First-principles data

interstitial F in amorphous Ga-Zn oxide (Ga:Zn = 1:2), mean over sites | HSE06 + transition-state theory with r²SCAN prefactors (remark: a learned potential made the glass; not checked against measurements; a lower hop is often missed; one hop doesn't show how mobile it is) | log10 of the lowest-barrier hop's rate per second (charge -1, F moves to another place, at 100 °C) 1.5 | log10 of the lowest-barrier hop's rate per second (charge -1, F moves to another place, at 250 °C) 4.8 | log10 of the lowest-barrier hop's rate per second (charge -1, F moves to another place, at 400 °C) 6.6
interstitial H in amorphous Ga-Zn oxide (Ga:Zn = 5:1), mean over sites | DD-PBE0 + transition-state theory with r²SCAN prefactors (remark: a learned potential made the glass; not checked against measurements) | log10 of the lowest-barrier hop's rate per second (charge -1, from H on metal to a hydroxyl, at 250 °C) 0.9
N₂ interstitial in amorphous In-Ga oxide with a cation ratio of In:Ga = 1:1, mean over sites beside voids | HSE06 (relaxed in HSE06) + transition-state theory with r²SCAN prefactors (remark: a learned potential made the glass; not checked against measurements; a lower hop is often missed; one hop doesn't show how mobile it is) | log10 of the lowest-barrier hop's rate per second (charge 0, N2 moves to another place, at 100 °C) -15.6 | log10 of the lowest-barrier hop's rate per second (charge 0, N2 moves to another place, at 250 °C) -7.5 | log10 of the lowest-barrier hop's rate per second (charge 0, N2 moves to another place, at 400 °C) -3.1
chlorine-on-oxygen substitutional defect in amorphous indium-gallium-zinc oxide (In:Ga:Zn molar ratio of 1:2:1), mean over sites | DD-PBE0 + transition-state theory with r²SCAN prefactors (remark: a learned potential made the glass; not checked against measurements; a lower hop is often missed; one hop doesn't show how mobile it is) | log10 of the lowest-barrier hop's rate per second (charge +1, Cl moves to another place, at 100 °C) -16.6 | log10 of the lowest-barrier hop's rate per second (charge +1, Cl moves to another place, at 250 °C) -8.2 | log10 of the lowest-barrier hop's rate per second (charge +1, Cl moves to another place, at 400 °C) -3.6
interstitial oxygen in amorphous indium gallium zinc oxide (In:Ga:Zn = 1:3:2), mean over sites | r²SCAN + transition-state theory (remark: a learned potential made the glass; not checked against measurements; it may sooner change its charge at some sites; a lower hop is often missed) | log10 of the lowest-barrier hop's rate per second (charge -2, the spare oxide ion moves on, at 100 °C) 0.3 | log10 of the lowest-barrier hop's rate per second (charge -2, the spare oxide ion moves on, at 250 °C) 3.9 | log10 of the lowest-barrier hop's rate per second (charge -2, the spare oxide ion moves on, at 400 °C) 5.9
an O vacancy holding one H in amorphous In-Si oxide (In:Si = 14:1), mean over sites | r²SCAN + transition-state theory (remark: a learned potential made the glass; not checked against measurements; in r2SCAN it would probably ionise first at some sites) | log10 of the lowest-barrier hop's rate per second (charge +1, from H on metal to a hydroxyl, at 100 °C) 0.2 | log10 of the lowest-barrier hop's rate per second (charge +1, from H on metal to a hydroxyl, at 250 °C) 3.8 | log10 of the lowest-barrier hop's rate per second (charge +1, from H on metal to a hydroxyl, at 400 °C) 5.9
interstitial H in amorphous In-Nb oxide (In:Nb = 5:1), mean over sites | r²SCAN + transition-state theory (remark: a learned potential made the glass; not checked against measurements) | log10 of the lowest-barrier hop's rate per second (charge +1, the proton moves to another O, at 100 °C) 5.2 | log10 of the lowest-barrier hop's rate per second (charge +1, the proton moves to another O, at 250 °C) 7.4 | log10 of the lowest-barrier hop's rate per second (charge +1, the proton moves to another O, at 400 °C) 8.6
H_O (one H on an O site) in amorphous In-Ga-Zn oxide with In:Ga:Zn = 2:1:1, mean over sites | DD-PBE0 + transition-state theory with r²SCAN prefactors (remark: a learned potential made the glass; not checked against measurements) | log10 of the lowest-barrier hop's rate per second (charge +1, H moves among the metals, at 100 °C) -9.6 | log10 of the lowest-barrier hop's rate per second (charge +1, H moves among the metals, at 400 °C) 0.6
chlorine-on-oxygen substitutional defect in amorphous indium-gallium-zinc oxide (In:Ga:Zn molar ratio of 2:3:1), mean over sites | DD-PBE0 + transition-state theory with r²SCAN prefactors (remark: a learned potential made the glass; not checked against measurements; a lower hop is often missed; one hop doesn't show how mobile it is) | log10 of the lowest-barrier hop's rate per second (charge +1, Cl moves to another place, at 100 °C) -4.1 | log10 of the lowest-barrier hop's rate per second (charge +1, Cl moves to another place, at 250 °C) 0.9 | log10 of the lowest-barrier hop's rate per second (charge +1, Cl moves to another place, at 400 °C) 3.7
H_O (one H on an O site) in amorphous In-Ga-Zn oxide with In:Ga:Zn = 2:1:2, mean over sites | DD-PBE0 + transition-state theory with r²SCAN prefactors (remark: a learned potential made the glass; not checked against measurements; in r2SCAN it would probably ionise first at some sites) | log10 of the lowest-barrier hop's rate per second (charge +1, from H on metal to a hydroxyl, at 100 °C) -2.7 | log10 of the lowest-barrier hop's rate per second (charge +1, from H on metal to a hydroxyl, at 250 °C) 1.8
an O vacancy in amorphous In-Hf-Zn oxide (In:Hf:Zn = 3:1:2), mean over sites | DD-PBE0 + transition-state theory with r²SCAN prefactors (remark: a learned potential made the glass; not checked against measurements; in r2SCAN it would probably ionise first at most sites; a larger cell would probably lower r2SCAN's barrier at most sites) | log10 of the lowest-barrier hop's rate per second (charge 0, the vacancy moves, at 100 °C) -4.4 | log10 of the lowest-barrier hop's rate per second (charge 0, the vacancy moves, at 250 °C) 0.8 | log10 of the lowest-barrier hop's rate per second (charge 0, the vacancy moves, at 400 °C) 3.6
substitutional H on an O site in amorphous indium germanium oxide (In/Ge = 5/1), mean over sites | HSE06 + transition-state theory with r²SCAN prefactors (remark: a learned potential made the glass; not checked against measurements; in r2SCAN it would probably ionise first at some sites) | log10 of the lowest-barrier hop's rate per second (charge +1, from H on metal to a hydroxyl, at 100 °C) -0.2 | log10 of the lowest-barrier hop's rate per second (charge +1, from H on metal to a hydroxyl, at 250 °C) 3.6 | log10 of the lowest-barrier hop's rate per second (charge +1, from H on metal to a hydroxyl, at 400 °C) 5.8